When RbCuPdS5 [P21/m] is calculated with DFT-r2SCAN, the ε$_{elec}$ from r2SCAN is 7.26.